Computed values

At the r2SCAN+U level, the Mo–Ni antisite pair in α-nickel molybdate (space group C2/m) (charge: 0) shows an energy to exchange two nearby atoms of 5.43 eV.
According to DFT-r2SCAN, the Sn–Ti antisite pair in orthorhombic Sn7Ti3O20 (space group Cmmm) (charge: 0) has an energy to exchange two nearby atoms of -0.11 eV.
At the DFT-r2SCAN level, the Sc–Zn antisite pair in cubic ZnSc3N (space group Pm-3m) (charge: 0) shows an energy to exchange two nearby atoms of 4.38 eV.
At the DFT-r2SCAN level, the Co–Ni antisite pair in thiospinel nickel cobalt sulfide (charge: 0) shows an energy to exchange two nearby atoms of 0.26 eV.
At the r2SCAN+rVV10 level, the Al–Te antisite pair in monoclinic Al2Te5 (space group C2/m) (charge: 0) shows an energy to exchange two nearby atoms of 2.11 eV.
According to DFT-r2SCAN, the Ge–Sr antisite pair in monoclinic Sr2GeO4 (strontium orthogermanate) (space group P2_1/c) (charge: 0) has an energy to exchange two nearby atoms of 6.25 eV.
At the r2SCAN+rVV10 level, the Al–Ga antisite pair in tetragonal AlGaAg2Te4 (space group I-4) (charge: 0) shows an energy to exchange two nearby atoms of -0.01 eV.
At the DFT-r2SCAN level, the Ti–V antisite pair in orthorhombic VTi3N4 (space group Cmmm) (charge: 0) shows an energy to exchange two nearby atoms of 0.06 eV.
At the r2SCAN+U level, the Ni–Ta antisite pair in tetragonal NiTa2O6 (nickel tantalate) (space group P4_2/mnm) (charge: 0) shows an energy to exchange two nearby atoms of 0.83 eV.
According to r2SCAN+rVV10, the Bi–Ge antisite pair in rhombohedral Bi2GeS4 (space group R-3m) (charge: 0) has an energy to exchange two nearby atoms of -0.04 eV.
According to DFT-r2SCAN, the Ga–Pt antisite pair in monoclinic Ga2Pt2Ba (space group P2_1/c) (charge: 0) has an energy to exchange two nearby atoms of 1.83 eV.
At the DFT-r2SCAN level, the Cu–Mn antisite pair in cubic Cu3Mn (space group Pm-3m) (charge: 0) shows an energy to exchange two nearby atoms of -0.20 eV.